compound & system & method & remark & result \\
\hline
otherwise Cl-covered Si(001)-2×1 & reaction Ge2H6(g) → Ge2H5* + H* (dissociative adsorption) at the two atoms of one dimer (bare Si and bare Si), 2.36 nm² cell & transition-state theory on HSE06-D3(BJ)//r2SCAN+rVV10 with a ωB97M-V cluster correction & r2SCAN+rVV10 missed its lab check on barriers & log10 of the rate constant of crossing the barrier in s⁻¹ (from the adsorbed state, 800 °C) 11.0; log10 of the rate constant of crossing the barrier in s⁻¹ (from the adsorbed state, 1000 °C) 11.3 \\
2×1-reconstructed Si(001) with a single atomic layer of Ge at the surface, otherwise H-saturated & reaction SnH2* → Sn* + H2(g) (elimination from an adsorbed fragment; the group's H leaves with one of its own H atoms) bridging neighbouring atoms of two dimers in one row (Ge and Ge), cell cross-section 2.36 nm² parallel to the surface & transition-state theory on HSE06-D3(BJ)//r2SCAN+rVV10 & not checked against measurements & log10 of the rate constant of crossing the barrier in s⁻¹ (400 °C) 1.5; log10 of the rate constant of crossing the barrier in s⁻¹ (600 °C) 4.2; log10 of the rate constant of crossing the barrier in s⁻¹ (800 °C) 6.0; log10 of the rate constant of crossing the barrier in s⁻¹ (1000 °C) 7.2 \\
amorphous SiO2 with 4.1 OH per nm² & reaction O-SiH2(NHtBu)* + H2O → O-SiH2(OH)* + tBuNH2 (co-reactant's ligand exchange; following O-H* + SiH2(NHtBu)2 → O-SiH2(NHtBu)* + tBuNH2; the grafted Si is bonded to one O of the surface), 1.45 nm² cell & transition-state theory on HSE06-D3(BJ)//r2SCAN+rVV10 & r2SCAN+rVV10 missed its lab check on barriers; a higher saddle may lie on the way; one patch of a glass that a learned potential made & log10 of the rate constant of crossing the barrier in s⁻¹ (from the adsorbed state, 300 °C) 11.0; log10 of the rate constant of crossing the barrier in s⁻¹ (from the adsorbed state, 400 °C) 11.3 \\